First-principles data

According to harmonic transition-state theory on optB88-vdW//rev-vdW-DF2, the reaction TaI* → Ta* + I* on Al-terminated Al3Ta(110) precovered with 9.3 C per nm² (1.4 nm² cell) (remark: the same calculation in rev-vdW-DF2 missed its lab check on clean surfaces' barriers; the surface itself rearranges; the layer rearranges into a lower form than its reference; the layer has a lower arrangement that the search missed; counts from the reactant's rearranged layer; the search may have missed a lower arrangement of the layer; may include a further rebuilding of the surface) has a log10 of the forward rate constant in s⁻¹ (200 °C) of 5.7, a log10 of the forward rate constant in s⁻¹ (300 °C) of 6.9 and a log10 of the forward rate constant in s⁻¹ (400 °C) of 7.7.
At the harmonic transition-state theory on optB88-vdW//rev-vdW-DF2 level, (CH₃)₂NNH₂(ads) → N(CH₃)₂(ads) + NH₂(ads) on Ru(0001) at a 1,3-cyclohexadiene precoverage of 1.9 nm⁻² (1.59 nm² cell, chd: 1,3-cyclohexadiene) (remark: the same calculation in rev-vdW-DF2 missed its lab check on clean surfaces' barriers; may be too fast, as any rise to the separated fragments isn't counted) shows a log10 of the forward rate constant in s⁻¹ (200 °C) of 11.6, a log10 of the forward rate constant in s⁻¹ (300 °C) of 11.9 and a log10 of the forward rate constant in s⁻¹ (400 °C) of 12.1.
According to harmonic transition-state theory on r2SCAN+rVV10//rev-vdW-DF2, the reaction Al(C2H5)2F* → Al(C2H5)2* + F* on Al-terminated NiAl(100) (remark: the same calculation in rev-vdW-DF2 missed its lab check on barriers) has a log10 of the forward rate constant in s⁻¹ (200 °C) of 7.7, a log10 of the forward rate constant in s⁻¹ (300 °C) of 8.7, a log10 of the forward rate constant in s⁻¹ (400 °C) of 9.3, a log10 of the backward rate constant in s⁻¹ (300 °C, per site at unit coverages) of 7.1 and a log10 of the reaction probability per collision from the gas (300 °C) of 0.0.
According to harmonic transition-state theory on optB88-vdW//rev-vdW-DF2, the reaction MoH2Cp2* → MoH2(cyclo[CCHCHCHCH])(Cp)* + H* on Mo(110) precovered with 4.6 NH per nm² (slab area 1.75 × 10⁻¹⁴ cm² per cell) (remark: the same calculation in rev-vdW-DF2 missed its lab check on clean surfaces' barriers; an adsorbate's ring lies on the surface, and has nearly left its metal; the barrier may be too high, as the path starts above the reactants' lowest state; may be too fast, as any rise to the separated fragments isn't counted) has a log10 of the forward rate constant in s⁻¹ (200 °C) of 0.9, a log10 of the forward rate constant in s⁻¹ (300 °C) of 3.1 and a log10 of the forward rate constant in s⁻¹ (400 °C) of 4.7.
According to harmonic transition-state theory on RPBE//rev-vdW-DF2, the reaction Rh(acac)(cod)* → Rh(acac)* + cod* on Rh(211) precovered with 11.2 H per nm² (1.78 nm² cell, acac: acetylacetonate, cod: 1,5-cyclooctadiene) (remark: a lower path may have been missed; only an estimate, as no saddle converged; may be too fast, as any rise to the separated fragments isn't counted; the reactant is unbound in this method, so this means little) has a log10 of the forward rate constant in s⁻¹ (200 °C) of 6.7, a log10 of the forward rate constant in s⁻¹ (300 °C) of 7.8 and a log10 of the forward rate constant in s⁻¹ (400 °C) of 8.6.
According to harmonic transition-state theory on r2SCAN+rVV10//rev-vdW-DF2, the reaction Hf(MeCp)* → Hf(cyclo[C(CH2)CHCHCHCH])* + H* on Hf/N-terminated HfN(100) (remark: the same calculation in rev-vdW-DF2 missed its lab check on barriers; the barrier may be too low, as DFT didn't follow the whole path) has a log10 of the forward rate constant in s⁻¹ (200 °C) of 4.3, a log10 of the forward rate constant in s⁻¹ (300 °C) of 5.7, a log10 of the forward rate constant in s⁻¹ (400 °C) of 6.8 and a log10 of the backward rate constant in s⁻¹ (300 °C, per site at unit coverages) of 0.7.
At the harmonic transition-state theory on RPBE//rev-vdW-DF2 level, CHCCHCHCCH₂C* → CHCCHCHC* + CH₂C* on Ir(100) shows a log10 of the forward rate constant in s⁻¹ (200 °C) of 2.9, a log10 of the forward rate constant in s⁻¹ (300 °C) of 4.8, a log10 of the forward rate constant in s⁻¹ (400 °C) of 6.2 and a log10 of the backward rate constant in s⁻¹ (300 °C, per site at unit coverages) of 4.4.
At the harmonic transition-state theory on RPBE//rev-vdW-DF2 level, the reaction SiF2I2* → SiFI2* + F* on Co/Si-terminated CoSi2(110) (remark: the path may rise further; only an estimate, as no saddle converged; the reactant is unbound in this method, so this means little) shows a log10 of the forward rate constant in s⁻¹ (200 °C) of 11.0, a log10 of the forward rate constant in s⁻¹ (300 °C) of 11.2 and a log10 of the forward rate constant in s⁻¹ (400 °C) of 11.3.
According to harmonic transition-state theory on optB88-vdW//rev-vdW-DF2, the reaction Zr(CH3)2Cp2* → Zr(cyclo[CCHCHCHCH])(CH3)2(Cp)* + H* on Al-terminated D023-ZrAl3(110) (remark: the same calculation in rev-vdW-DF2 missed its lab check on barriers) has a log10 of the forward rate constant in s⁻¹ (200 °C) of 5.7, a log10 of the forward rate constant in s⁻¹ (300 °C) of 6.9, a log10 of the forward rate constant in s⁻¹ (400 °C) of 7.7, a log10 of the backward rate constant in s⁻¹ (300 °C, per site at unit coverages) of 1.5 and a log10 of the reaction probability per collision from the gas (300 °C) of -4.6.
At the harmonic transition-state theory on rev-vdW-DF2 level, the reaction SiH₂Cl₂* → SiHCl₂* + H* on Ru/Si-terminated CsCl-type RuSi(110) with 2.1 trimethylenemethane (tmm) per nm² preadsorbed (0.97 nm² cell, tmm: trimethylenemethane) (remark: this method missed its lab check on clean surfaces' barriers; the surface itself rearranges; the layer rearranges into a higher form than its reference, and a lower one may exist; an adsorbed state may be short-lived; it may split as it lands) shows a log10 of the forward rate constant in s⁻¹ (200 °C) of 11.2, a log10 of the forward rate constant in s⁻¹ (300 °C) of 11.5 and a log10 of the forward rate constant in s⁻¹ (400 °C) of 11.8.
According to harmonic transition-state theory on RPBE//rev-vdW-DF2, CH₃CCHC* → CH₂CCHC* + H* on Al/Ru-terminated RuAl(110) has a log10 of the forward rate constant in s⁻¹ (200 °C) of 9.4, a log10 of the forward rate constant in s⁻¹ (300 °C) of 9.9, a log10 of the forward rate constant in s⁻¹ (400 °C) of 10.3 and a log10 of the backward rate constant in s⁻¹ (300 °C, per site at unit coverages) of 8.6.
At the harmonic transition-state theory on optB88-vdW//rev-vdW-DF2 level, the reaction SiH3I* → SiH3* + I* on Si-terminated Mo5Si3(110) (remark: the same calculation in rev-vdW-DF2 missed its lab check on barriers; it probably has a faster way to split; only an estimate, as no saddle converged) shows a log10 of the forward rate constant in s⁻¹ (200 °C) of 8.8, a log10 of the forward rate constant in s⁻¹ (300 °C) of 9.4, a log10 of the forward rate constant in s⁻¹ (400 °C) of 9.8, a log10 of the backward rate constant in s⁻¹ (300 °C, per site at unit coverages) of -1.6 and a log10 of the reaction probability per collision from the gas (300 °C) of 0.0.
According to harmonic transition-state theory on RPBE//rev-vdW-DF2, the reaction SiCl2OCH3* → CH3O* + SiCl2* on Si-terminated HfSi(210) (axes b < c < a) has a log10 of the forward rate constant in s⁻¹ (200 °C) of 8.1, a log10 of the forward rate constant in s⁻¹ (300 °C) of 9.1, a log10 of the forward rate constant in s⁻¹ (400 °C) of 9.7 and a log10 of the backward rate constant in s⁻¹ (300 °C, per site at unit coverages) of 8.2.
At the harmonic transition-state theory on r2SCAN+rVV10//rev-vdW-DF2 level, CH₂C(O)CHC(O)O(ads) → CH₂C(O)CHCO(ads) + O(ads) on the Pt(111) surface (remark: the same calculation in rev-vdW-DF2 missed its lab check on barriers) shows a log10 of the forward rate constant in s⁻¹ (200 °C) of 0.6, a log10 of the forward rate constant in s⁻¹ (300 °C) of 2.7, a log10 of the forward rate constant in s⁻¹ (400 °C) of 4.2 and a log10 of the backward rate constant in s⁻¹ (300 °C, per site at unit coverages) of 2.9.
At the harmonic transition-state theory on rev-vdW-DF2 level, the reaction N2* → 2 N* on Mo/Si-terminated tetragonal MoSi2(110) (remark: this method missed its lab check on barriers) shows a log10 of the forward rate constant in s⁻¹ (200 °C) of 0.1, a log10 of the forward rate constant in s⁻¹ (300 °C) of 2.1, a log10 of the forward rate constant in s⁻¹ (400 °C) of 3.5, a log10 of the backward rate constant in s⁻¹ (300 °C, per site at unit coverages) of -12.2 and a log10 of the reaction probability per collision from the gas (300 °C) of -4.8.
At the harmonic transition-state theory on rev-vdW-DF2 level, the reaction Si2Cl6* → 2 SiCl3* on Co/Si-terminated CoSi(100) precovered with 2.6 Me-amd per nm² (1.56 nm² cell, Me-amd: N,N'-dimethylacetamidinate) (remark: this method missed its lab check on clean surfaces' barriers; the barrier may be too high, as the path starts above the reactants' lowest state; the barrier may be too low, as DFT didn't follow the whole path; may be too fast, as any rise to the separated fragments isn't counted) shows a log10 of the forward rate constant in s⁻¹ (200 °C) of -0.2, a log10 of the forward rate constant in s⁻¹ (300 °C) of 2.3, a log10 of the forward rate constant in s⁻¹ (400 °C) of 4.0 and a log10 of the reaction probability per collision from the gas (300 °C, if the layer doesn't block it) of -4.7.
According to harmonic transition-state theory on rev-vdW-DF2, the dissociation of adsorbed H₂ into 2 adsorbed H on Si-terminated NiSi₂(111) precovered with Si at 15.6 atoms/nm² (slab area 1.15 × 10⁻¹⁴ cm² per cell) (remark: this method missed its lab check on clean surfaces' barriers) has a log10 of the forward rate constant in s⁻¹ (200 °C) of -0.2, a log10 of the forward rate constant in s⁻¹ (300 °C) of 1.4, a log10 of the forward rate constant in s⁻¹ (400 °C) of 2.5, a log10 of the backward rate constant in s⁻¹ (300 °C, per site at unit coverages) of 3.2 and a log10 of the reaction probability per collision from the gas (300 °C) of -9.6.
According to harmonic transition-state theory on optB88-vdW//rev-vdW-DF2, the reaction CH4* → CH3* + H* on Al-terminated γ-TiAl(110) precovered with 10.2 CH3 per nm² (slab area 1.37 × 10⁻¹⁴ cm² per cell) (remark: the same calculation in rev-vdW-DF2 missed its lab check on clean surfaces' barriers; the surface itself rearranges; the layer rearranges into a lower form than its reference; the layer has a lower arrangement that the search missed; counts from the reactant's rearranged layer; may include a further rebuilding of the surface) has a log10 of the forward rate constant in s⁻¹ (200 °C) of -14.2, a log10 of the forward rate constant in s⁻¹ (300 °C) of -10.1 and a log10 of the forward rate constant in s⁻¹ (400 °C) of -7.3.
At the harmonic transition-state theory on rev-vdW-DF2 level, the surface step AlH(CH₃)₂(ads) → AlH(CH₃)(ads) + CH₃(ads) on Al/Ir-terminated IrAl(110) with a preadsorbed CH₂CHCH₂ coverage of 2.9 nm⁻² (slab area 1.02 × 10⁻¹⁴ cm² per cell) (remark: this method missed its lab check on clean surfaces' barriers; the barrier may be far too high, as the path may not begin at the reactant's lowest pose) shows a log10 of the forward rate constant in s⁻¹ (200 °C) of 0.2, a log10 of the forward rate constant in s⁻¹ (300 °C) of 2.4, a log10 of the forward rate constant in s⁻¹ (400 °C) of 3.9 and a log10 of the reaction probability per collision from the gas (300 °C, if the layer doesn't block it) of 0.0.
At the harmonic transition-state theory on RPBE//rev-vdW-DF2 level, scission of SiH₃N(CH₃)₂* into N(CH₃)₂* and SiH₃* on Si-terminated WSi₂ (112) in its tetragonal form, precovered with 6.4 Br atoms per nm² (slab area 1.24 × 10⁻¹⁴ cm² per cell) (remark: the surface itself rearranges; the layer has a lower arrangement that the search missed; may be too fast, as any rise to the separated fragments isn't counted; the reactant is unbound in this method, so this means little) shows a log10 of the forward rate constant in s⁻¹ (200 °C) of -24.0, a log10 of the forward rate constant in s⁻¹ (300 °C) of -18.1 and a log10 of the forward rate constant in s⁻¹ (400 °C) of -13.9.
At the harmonic transition-state theory on r2SCAN+rVV10//rev-vdW-DF2 level, the reaction Al(CH3)3* → Al(CH3)2* + CH3* on Al-terminated θ-CuAl2(001) precovered with 1.1 iPr-amd per nm² (1.83 nm² cell, iPr-amd: N,N'-diisopropylacetamidinate) (remark: the same calculation in rev-vdW-DF2 missed its lab check on clean surfaces' barriers) shows a log10 of the forward rate constant in s⁻¹ (200 °C) of 8.3, a log10 of the forward rate constant in s⁻¹ (300 °C) of 8.9, a log10 of the forward rate constant in s⁻¹ (400 °C) of 9.4, a log10 of the backward rate constant in s⁻¹ (300 °C, per site at unit coverages) of 8.0 and a log10 of the reaction probability per collision from the gas (300 °C, if the layer doesn't block it) of -0.1.
According to harmonic transition-state theory on optB88-vdW//rev-vdW-DF2, the reaction cyclo[CH2CHCHCHCHCH]* → C6H6* + H* on Si/Ti-terminated C54-TiSi2(131) (axes a < b < c) (remark: the same calculation in rev-vdW-DF2 missed its lab check on barriers) has a log10 of the forward rate constant in s⁻¹ (200 °C) of 7.1, a log10 of the forward rate constant in s⁻¹ (300 °C) of 8.2, a log10 of the forward rate constant in s⁻¹ (400 °C) of 9.0 and a log10 of the backward rate constant in s⁻¹ (300 °C, per site at unit coverages) of 2.9.